Simulation summary

- tetragonal Nb₄N₃ (#139), vacancy-mediated Mn diffusion, replacing niobium, with a niobium-site vacancy as its partner: PBEsol on r2SCAN geometries (remark: not checked against measurements) Eb(solute–vacancy), with Eb > 0 for attraction 0.08 eV